Calculated properties

Crystal & Space group & Case & Method & Remark & Result \\
\hline
B20 FeSi & - & cobalt-on-iron substitution (CoFe), Co doping level: 25% & WC & doubtful: the moment doesn't fit the electron count, so bands are partly filled on this k-mesh & theoretical gap between filled and empty levels 0.000 eV \\
K2PdC2 & P-3m1, no. 164 & neutral carbon vacancy defect (VC), 30-atom host supercell & HSE06 & - & theoretical gap between filled and empty levels 1.399 eV; net spin moment of the cell 2 μB; largest spin moment on one atom 0.492 μB \\
Ge7Sn & Pmn21, no. 31 & neutral antisite germanium on the tin sublattice (GeSn), 32-atom host supercell & LDA & - & theoretical gap between filled and empty levels 0.000 eV \\
B20 CoSi & - & neutral interstitial oxygen (O_i), 32-atom host supercell & PBE & - & theoretical gap between filled and empty levels 0.000 eV \\
Al6PAs5 & P3m1, no. 156 & neutral arsenic vacancy defect (VAs) (site 4 of 5), 48-atom host supercell & PW91 & doubtful: the moment doesn't fit the electron count, so bands are partly filled on this k-mesh & theoretical gap between filled and empty levels 0.000 eV \\
KHgSb & P63/mmc, no. 194 & selenium-on-antimony substitution (SeSb), Se doping level: 25% & MS2 & - & theoretical gap between filled and empty levels 0.000 eV \\
Sn2GeSeTe2 & P3m1, no. 156 & sulfur-on-tellurium substitution (STe) (6-fold site), 1-in-8 replacement & PBEsol & - & theoretical gap between filled and empty levels 0.026 eV \\
Ag2Se & P212121 & Bi substituting for Se, 1 in 8 & PBE & - & theoretical gap between filled and empty levels 0.000 eV \\
Cd3SeTe2 & P3m1, no. 156 & neutral antisite cadmium on the selenium sublattice (CdSe), 24-atom host supercell & PBE0@PBE & doubtful: the step to a band edge, which was taken from another method's bands, may not hold here & theoretical gap between filled and empty levels 0.349 eV \\
In3AlP3As & P3m1, no. 156 & silicon-on-phosphorus substitution (SiP) (next to 1 Al and 3 In), Si doping level: 16.7% & rSCAN & - & theoretical gap between filled and empty levels 0.000 eV \\
HfPtS2Se2 & Pm, no. 6 & bromine-on-selenium substitution (BrSe) (next to 2 Hf and 1 Pt), 1-in-8 replacement & r2SCAN+D3(BJ) & - & theoretical gap between filled and empty levels 0.000 eV \\
Ta4As3P & C2 & - & HSE06@PBE & doubtful & theoretical gap between filled and empty levels 0.334 eV \\
Pb2FeTaO6 & Fm-3m, no. 225 & neutral antisite iron on the tantalum sublattice (FeTa), 40-atom host supercell & PBEsol & not the ground state; doubtful: the moment doesn't fit the electron count, so bands are partly filled on this k-mesh & theoretical gap between filled and empty levels 0.000 eV \\
Al2NP & Cm, no. 8 & -2.25% biaxial strain in the (10-10) plane, indexed on the ordered cell & LDA & - & theoretical gap between filled and empty levels 0.000 eV \\
InTe & I4/mcm & - & PBEsol & - & theoretical gap between filled and empty levels 0.000 eV \\
V2SiN2S2 & P-6m2, no. 187 & oxygen-on-nitrogen substitution (O_N) (3-fold site), biaxially strained by -2.4% in the ordered crystal's own (0001) plane, 1 out of 8 & r2SCAN0 & doubtful: the step to a band edge, which was taken from another method's bands, may not hold here & theoretical gap between filled and empty levels 0.000 eV \\
MnCoF4 & Cmm2 & - & HSEsol & - & theoretical gap between filled and empty levels 4.713 eV; largest spin moment on one atom 4.638 μB \\
InAl2BP4 & P3m1 & neutral Al vacancy (site 1 of 2), 32-atom cell & r2SCAN & doubtful: the moment doesn't fit the electron count, so bands are partly filled on this k-mesh & theoretical gap between filled and empty levels 0.000 eV \\
Al4P3As & Amm2 & Pb substituting for Al (next to 2 As and 2 P), 25% Pb & rSCAN & - & theoretical gap between filled and empty levels 0.000 eV \\
InGa2PAs2 & P3m1, no. 156 & silicon-on-gallium substitution (SiGa) (next to 1 As and 3 P), Si doping level: 25% & HSEsol & - & theoretical gap between filled and empty levels 0.000 eV \\
InGa2P3 & P21, no. 4 & neutral phosphorus vacancy defect (VP) (site 3 of 3), 24-atom host supercell & LDA & - & theoretical gap between filled and empty levels 0.000 eV \\
InAlPSb & R3m & - & LDA & - & theoretical gap between filled and empty levels 0.020 eV \\
SnSi13 & R3, no. 146 & cobalt-on-silicon substitution (CoSi) (site 4 of 5), 1-in-26 replacement & GFN1-xTB (tight binding) & - & theoretical gap between filled and empty levels 0.000 eV \\
GeBi2Te4 & R3m, no. 160 & lead-on-bismuth substitution (PbBi) (site 1 of 2), biaxially strained by -1.5% in the ordered crystal's own (0001) plane, 1 out of 8 & r2SCAN+rVV10 & - & theoretical gap between filled and empty levels 0.000 eV \\
Sn3Si5 & Amm2, no. 38 & - & PBEsol & - & theoretical gap between filled and empty levels 0.000 eV \\
WMoSe4 & P-6m2, no. 187 & neutral tungsten vacancy defect (VW), 24-atom host supercell & PBE & doubtful: the moment doesn't fit the electron count, so bands are partly filled on this k-mesh & theoretical gap between filled and empty levels 0.000 eV \\
TiSnS3Se & P3m1, no. 156 & neutral antisite tin on the titanium sublattice (SnTi), 24-atom host supercell & LDA & - & theoretical gap between filled and empty levels 0.000 eV \\
CuGaW2O8 & P2 & P substituting for O (site 4 of 4), 1 in 16 & HSE06 & - & theoretical gap between filled and empty levels 0.440 eV \\
SiGe & P1, no. 1 & manganese-on-silicon substitution (MnSi) (site 5 of 5), 1-in-15 replacement & HSE06 & - & theoretical gap between filled and empty levels 0.000 eV; net spin moment of the cell 3 μB; largest spin moment on one atom 3.962 μB \\
Cd3ZnSeTe3 & R3m, no. 160 & neutral antisite tellurium on the zinc sublattice (TeZn), 32-atom host supercell & PBEsol & - & theoretical gap between filled and empty levels 0.000 eV \\
H2CdO2 & P-3m1 & P substituting for O, under -1.6% of biaxial strain in the (0001) plane (on the ordered crystal's own axes), 1 in 12 & B3LYP & - & theoretical gap between filled and empty levels 1.226 eV; net spin moment of the cell 1 μB; largest spin moment on one atom 0.338 μB \\
As1 Br2 K1 Sn2 & P-6m2 & neutral antisite As on the Br sublattice, 24-atom cell & HSE06 & doubtful: the k-points may have missed a band edge, or a crossing of bands & theoretical gap between filled and empty levels 0.078 eV \\